Computed values

C₁₉H₃₀I₂N₅Rh (P1) by r²SCAN+rVV10 shifted to the HSE06 gap → refractive index at 589 nm (at 26° from b) 1.80, refractive index at 589 nm (at 43° from c) 1.81, refractive index at 589 nm (at 39° from a) 1.87
AgCrO4 (P21/c) by r²SCAN+rVV10 → electron density of states mass 3.4 m_e, effective density of conduction states at 300 K 1.6e+20 per cm³, distance to the next conduction band of its spin 0.16 eV, hole mass 5.6 m_e, hole density of states mass 7.8 m_e, effective density of valence states at 300 K 5.5e+20 per cm³
CaGa₆Al₂ (Immm) by DFT (r2SCAN) → mean Bader basin volume (Ca) 14.9 Å³, mean Bader basin volume (Ga) 22.2 Å³, mean Bader basin volume (Al) 13.6 Å³
W₆AlSi (Pm3̄) by DFT (r2SCAN) → mean Bader basin volume (W) 16.8 Å³, mean Bader basin volume (Al) 5.6 Å³, mean Bader basin volume (Si) 14.2 Å³